With PBE, we obtain for Ge2Sc2Te5 in P-3m1 (remark: doubtful: it includes the strain energy of another functional's geometry) a heat of formation of -0.67 eV per atom.
Calculations on SnIn2Cd3O8 in Cm (+0.8% biaxial strain in the (010) plane) with PBEsol yield a maximum first-shell Cd–neighbour separation r_max of 2.292 Å and an εzz (z normal to the (010) plane) of -0.959 %.
With PBEsol, we obtain for NiPtSi in F-43m (+3% biaxial strain in the (110) plane) a DOS near EF (about ±0.2 eV) of 0.452 states/eV per atom, a mean carrier speed at the Fermi energy of 6.164 10⁵ m/s and a mean in-plane stress σ∥ (positive = tensile) of 4.949 GPa.
With PET-MAD-S 1.6 (machine-learned potential), we obtain for TiHfSi2O8 in Pm (-1% biaxial strain in the (001) plane) a strain energy Es of 2.479 meV per atom and a mean in-plane stress σ∥ (positive = tensile) of -4.108 GPa.
With PBE, we obtain for Zn5CuO6 in Cm a heat of formation of -1.24 eV per atom.
Calculations on Cd4MnS5 in R3m (-2% biaxial strain in the (0001) plane) with LDA yield an εzz (z normal to the (0001) plane) of 1.992 %.
Calculations on CoNiPCl in P3m1 with LDA yield a calculated VBM–CBM gap of 0.00 eV.
With HSEsol, we obtain for a freestanding sheet of NiO8I2 a valence band maximum below the vacuum level of 9.75 eV.